LaY2ScO6 (Cm) was studied in r2SCAN, where its calculated minimum vertical band gap equals 4.229 eV.